Calculated properties

[DFT-LDA] Ti4WRu3 [P4/mmm]: density of states within about 0.2 eV of the Fermi energy = 0.562 states/eV per atom
[WC] Ti2ZnN MAX phase: density of states within about 0.2 eV of the Fermi energy = 0.551 states/eV per atom
[HSE12s] Nb2SiP [P4mm, No. 99]: density of states within about 0.2 eV of the Fermi energy = 0.395 states/eV per atom, mean magnitude of the group velocity on the Fermi surface = 5.155 10⁵ m/s
[AM05] LaPtGe2Al [I4mm, No. 107]: density of states within about 0.2 eV of the Fermi energy = 0.374 states/eV per atom
[optPBE-vdW] Ti4CuInN2 [P-6m2, No. 187]: density of states within about 0.2 eV of the Fermi energy = 0.673 states/eV per atom
[SCAN] Cu2Ag [Fd-3m] (remark: doubtful: the average over energy may be far from the value at the Fermi level itself, and can even change the other way): density of states within about 0.2 eV of the Fermi energy = 0.305 states/eV per atom
[BEEF-vdW] Ta3Ni2 [I4/mmm]: density of states within about 0.2 eV of the Fermi energy = 0.773 states/eV per atom, G_VRH = 59.38 GPa, Hill Young's modulus EH = 162.2 GPa, elastic stiffness c11 = 240.2 GPa, elastic stiffness c12 = 205.8 GPa, elastic stiffness c13 = 165.5 GPa
[r2SCAN meta-GGA] LuNiAs [P6_3/mmc, No. 194] (remark: doubtful): density of states within about 0.2 eV of the Fermi energy = 0.359 states/eV per atom
[WC] Cr2Co [Fd-3m, No. 227], ε_biax = -0.5% in the (111) plane (remark: doubtful: the average over energy may be far from the value at the Fermi level itself, and can even change the other way): density of states within about 0.2 eV of the Fermi energy = 1.083 states/eV per atom
[DFT-LDA] BaO4 [P2/m, No. 10]: density of states within about 0.2 eV of the Fermi energy = 0.648 states/eV per atom
[r2SCAN meta-GGA] TaZrN [P4/nmm], on the lattice of TaMoN: density of states within about 0.2 eV of the Fermi energy = 0.578 states/eV per atom
[HSE06 hybrid DFT] VNbGe4 [C2/m, No. 12]: density of states within about 0.2 eV of the Fermi energy = 0.300 states/eV per atom